Computed values

Si(100)-(2×1), with one F on each dimer atom, etch step (*Si)GeF3 + HF(g) → *SiH + GeF4(g) (HF breaking the last Ge-Si back bond; once the site has reacted with 2 F2; Ge in place of the reacting Si atom), 1.18 nm² cell by ωB97M-V//r²SCAN+rVV10 with a CCSD(T) cluster correction (remark: not checked against measurements) => adsorption energy before reaction (negative if bound) -0.34 eV, reaction energy (from the separated reactants to the separated products) 0.05 eV, reaction energy (from the separated reactants to the adsorbed products, before desorption) -0.44 eV, desorption energy of the gaseous product 0.49 eV
amorphous SiO2 with 4.1 Si-CH3 per nm², etch step (*O)3Si(CH3) + H2O(g) → (*O)3Si(OH) + CH4(g) (H2O replacing CH3), at the Si that starts bonded to O at 1.61, O at 1.64, O at 1.66 and C at 1.84 Å, whose 1.84 Å bond breaks, 1.45 nm² cell by r²SCAN+rVV10 (remark: not checked against measurements; one patch of a glass that a learned potential made; one site of one small amorphous model) => adsorption energy before reaction (negative if bound) -0.39 eV
Si0.5Ge0.5(100)-2×1 capped with one H per dimer atom, etch step (*Ge)2(*GeH)SiH + Cl2(g) → (*Ge)2SiHCl + *GeHCl (Cl2 breaking the Si-Ge dimer bond), initial bond lengths at one Si site: Si–H 1.49 Å, Si–Ge 2.38, 2.39, 2.44 Å, cell area 1.22 nm² by rev-vdW-DF2//r²SCAN+rVV10 (remark: not checked against measurements; one random arrangement of the alloy) => adsorption energy before reaction (negative if bound) -0.24 eV, reaction energy (from the separated reactants to the product) -2.95 eV, reaction energy (from the separated reactants to the product, at the best site found) -3.10 eV
otherwise H-terminated Si0.75Ge0.25(001)-(2×1), coherently strained to Si (−1.0% strain), reaction Si2H6(g) → SiH3* + SiH3* (dissociative adsorption) at the two atoms of one dimer (bare Ge and bare Ge), 2.36 nm² surface cell by rev-vdW-DF2//r²SCAN+rVV10 (remark: not checked against measurements; one random arrangement of the alloy) => adsorption energy before reaction (negative if bound) -0.40 eV, reaction energy (from the separated reactants to the product) -1.90 eV
Si(001)-(2×1):H with a single C atom directly beneath the reaction site, reaction H(g) + H* → H2(g) (abstraction by a radical) at a surface Si atom, 2.36 nm² surface cell by r²SCAN+rVV10 (remark: not checked against measurements) => adsorption energy before reaction (negative if bound) -0.07 eV, reaction energy (from the separated reactants to the separated products) -1.08 eV, reaction energy (from the separated reactants to the adsorbed products, before desorption) -1.11 eV, desorption energy of the gaseous product 0.03 eV
otherwise hydrogen-terminated Ge(110) surface, reaction Si2H6(g) → Si2H5* + H* (dissociative adsorption) at two bonded surface atoms (bare Ge and bare Ge), 1.36 nm² surface cell by RPBE//r²SCAN+rVV10 (remark: not checked against measurements) => adsorption energy before reaction (negative if bound) 0.24 eV, reaction energy (from the separated reactants to the product) -0.67 eV
amorphous InGaZnO4 with 6.9 OH per nm², reaction O-Si(SiCl3)Cl2* + H2O → O-Si(SiCl3)Cl(OH)* + HCl (co-reactant's ligand exchange; following O-H* + Si2Cl6 → O-Si(SiCl3)Cl2* + HCl; the grafted Si is bonded to one O of the surface; SiCl3 = trichlorosilyl), 1.16 nm² cell by r²SCAN+rVV10 (remark: not checked against measurements; one patch of a glass that a learned potential made) => adsorption energy before reaction (negative if bound) -0.78 eV, reaction energy (from the separated reactants to the separated products) -0.13 eV, reaction energy (from the separated reactants to the separated products, at the best site found) -0.34 eV, reaction energy (from the separated reactants to the adsorbed products, before desorption) -0.49 eV, desorption energy of the gaseous product 0.36 eV
H-covered (000-1) surface of AlN, reaction Ga(C2H5)3(g) + H* → Ga(C2H5)2* + C2H6(g) (exchange with a surface group; the molecule's C atom bonds to the surface group's H atom, and the rest of the molecule stays on the surface) at a surface N atom, H adatoms at 0.75 per surface atom, 1.00 nm² cell by ωB97M-V//r²SCAN+rVV10 (remark: not checked against measurements) => adsorption energy before reaction (negative if bound) -1.90 eV, reaction energy (from the separated reactants to the separated products) -1.19 eV, reaction energy (from the separated reactants to the adsorbed products, before desorption) -1.54 eV, desorption energy of the gaseous product 0.34 eV
surface-fluorinated monoclinic HfO2(-111) (F coverage: 18.3 atoms/nm²), ligand transfer F* + AlCl(CH3)2 → Cl* + AlF(CH3)2, which hands Cl to a top Hf atom (originally bonded to 5 F and 3 O; already with 1 Cl in place of as many F), 1.31 nm² surface cell by RPBE//r²SCAN+rVV10 (remark: not checked against measurements; the starting surface has a lower form; the surface is metastable, as it has a lower form) => adsorption energy before reaction (negative if bound) -0.03 eV, reaction energy (from the separated reactants to the adsorbed products, before desorption) 0.77 eV
amorphous Si3N4 with 4.3 NH2 and 4.3 NH per nm², etch step (*N)3SiF + H2O(g) → (*N)2SiF(OH) + *NH (H2O breaking the Si-N back bond), initial bond lengths at one Si site: Si–F 1.59 Å, Si–N 1.73, 1.76, 1.78 Å, cell area 1.16 nm² by rev-vdW-DF2//r²SCAN+rVV10 (remark: not checked against measurements; one patch of a glass that a learned potential made; one site of one small amorphous model; the surface is metastable, as it has a lower form) => adsorption energy before reaction (negative if bound) -0.58 eV